Computed values

rhombohedral WS2, 2D form, thickness 1 layer | rev-vdW-DF2 | electron affinity: 4.04 eV
(010) TiPbO3 surface [C2/m], film thickness 7.6 Å | r²SCAN+rVV10 | electron affinity: 2.54 eV
VTl2AgCl6, (10-10)-oriented film, approximately 12 Å thick, indexed in the ordered unit cell, with Br on the outermost Cl sites | DFT-r2SCAN | electron affinity: 5.09 eV
(11-20) LuLaO3 surface [P3m1], film thickness 7.5 Å | DFT-r2SCAN | electron affinity: 1.04 eV
ordered Hg0.75Zn0.25S, (010)-oriented film, approximately 8 Å thick, indexed in the ordered unit cell, with Te on the outermost S sites | DFT-PBEsol | electron affinity: 4.10 eV
(110) Ga2InSb3 surface [Cmc21], film thickness 4.3 Å | HISS+SOC | electron affinity: 3.57 eV
(010) Ba3SiI2 surface [Fddd], film thickness 6.9 Å | DFT-HSE06 | electron affinity: 1.83 eV
(010) Zn2MgSe2Te surface [Cm], film thickness 6.2 Å | DFT-PBEsol | electron affinity: 3.60 eV
(110) ZnBeTe2 surface [I-42d], film thickness 6.2 Å | TM | electron affinity: 3.89 eV
In2SeS [Imm2], sheet, 2 layers | r²SCAN+D3(BJ) | electron affinity: 4.44 eV
ordered W0.5Mo0.5STe [P2/m], 2D form, thickness 1 layer | rVV10 (remark: doubtful) | electron affinity: 3.44 eV
Rb2PdH4 [I4/mmm], (100) surface, 9.0 Å film | AM05 | electron affinity: 1.55 eV
(101) ZnCu2Cl4 surface [I-42m], film thickness 9.5 Å | SOGGA | electron affinity: 3.80 eV
YInI6, neutral I vacancy in a sheet, 32-atom cell | DFT-r2SCAN | electron affinity: 4.76 eV
BaAl2S4 [P4/nbm], (100) surface, 7.7 Å film | DFT-HSE06 | electron affinity: 2.50 eV
(100) ordered Sn0.5Ge0.25Si0.25 surface [Ama2], hydrogen-terminated film, 8.5 Å thick | DFT-PBEsol | electron affinity: 3.71 eV
(010) ordered Sc0.6In0.2Ga0.2N surface [Imm2], film thickness 6.8 Å | DFT-r2SCAN | electron affinity: 2.85 eV
Mg2C3 [C2/m], (010) surface, 7.0 Å film | DFT (LDA) | electron affinity: 2.91 eV
Mo2WSe6 [Cm], 2D form, thickness 1 layer | HSE06@PBE | electron affinity: 3.40 eV
(110) CaC4O4 surface [I41/amd], film thickness 4.9 Å | rVV10 | electron affinity: 3.22 eV
(010) Ga2InP2Sb surface [Imm2], film thickness 4.1 Å | DFT-r2SCAN | electron affinity: 3.68 eV
LiLuSTe [P3m1], (11-20) surface, 12.2 Å film | TASK | electron affinity: 2.15 eV
MoSTe [Imm2], 2D form, thickness 1 layer | rev-vdW-DF2 | electron affinity: 4.20 eV
ordered GaTe0.5S0.5, Zn-on-Ga substitution (Zn_Ga) (next to 1 Ga, 1 S and 2 Te) in a sheet, 1 of 16 replaced | DFT-PBEsol (remark: doubtful) | electron affinity: 5.26 eV